Calculated properties

- PbGe3Te4 (Cm): r²SCANh (remark: doubtful: it includes the strain energy of another functional's geometry) total energy with respect to the R3m-ordered phase -6.348 meV atom⁻¹
- Fe<sub>3</sub>AlN<sub>4</sub> (R3m, #160): DFT (LDA) calculated band-gap energy 0.0 eV
- C2H2N6O4 (P21/c), at 4.5 GPa: rVV10 lowest zone-centre optic mode frequency (negative when imaginary) 47.98 1/cm
- SnSi<sub>7</sub>C<sub>2</sub> (Imm2, #44): DFT-PBEsol ΔH<sub>f</sub> 0.2 eV atom⁻¹
- In<sub>2</sub>Au<sub>4</sub>BiSb (Amm2, #38), uniaxial strain ε = +0.8% along [010]: DFT-PBEsol near-Fermi-level density of states (DOS, window half-width ≈ 0.4 eV) 0.382 states/eV per atom, σ (uniaxial, tension positive) 0.297 GPa
- L12 Ni3Ge (Pm-3m): DFT-HSE06 atomic volume 11 Å³ per atom
- K<sub>2</sub>SnF<sub>6</sub> (dipotassium hexafluorostannate) (Fm-3m, #225): HSE06@PBE calculated band-gap energy 7.9 eV
- SnPt<sub>2</sub>SSe<sub>5</sub> (P3m1, #156), +2% isotropic strain within the (0001) plane: rev-vdW-DF2 near-Fermi-level density of states (DOS, window half-width ≈ 0.2 eV) 0.193 states/eV per atom, total energy per atom referenced to zero strain 7.506 meV atom⁻¹, average in-plane stress (tensile positive) 2.716 GPa
- Cu<sub>4</sub>CdHgI<sub>8</sub> (Amm2, #38): r²SCAN+D3(BJ) electron effective mass m* 0.32 m_0
- Ba2SrRuSe6 (I4/m): DFT-r2SCAN near-Fermi-level density of states (DOS, window half-width ≈ 0.2 eV) 0.464 states/eV per atom, spin polarisation in the vicinity of the Fermi level -59.93 %, largest local magnetic moment (spin contribution) 0.979 μB
- RhSn<sub>4</sub> (P3<sub>1</sub>21, #152), +1% isotropic strain within the (11-20) plane: DFT-PBEsol near-Fermi-level density of states (DOS, window half-width ≈ 0.4 eV) 0.342 states/eV per atom, total energy per atom referenced to zero strain 1.963 meV atom⁻¹, average in-plane stress (tensile positive) 1.363 GPa
- Sc<sub>4</sub>C (Cmce, #64): SevenNet-0 (machine-learned potential) (remark: without LO-TO splitting) highest phonon wavenumber at q = 0 (without LO–TO splitting) 540 1/cm